DFT results

r²SCAN run on Al3NbO4(PO4)2 (P2/c, no. 13), no spin finished: cell volume per atom = 13.8 Å³ per atom
r2SCAN+rVV10 run on Pb2Se3 (C2/m, no. 12) finished: calculated density = 7.30 g/cc, energy of cohesion = 3.28 eV per atom, electronic density of states at the Fermi level N(EF) = 0.061 per eV per atom